Within HSE06, a neutral vacancy on the sulfur sublattice in ThS2 (thorium(IV) sulfide) (Fm-3m) (S-rich limit, 48-atom supercell) (remark: doubtful: it includes the strain energy of another functional's geometry) is found to have a formation energy E_f of 4.40 eV.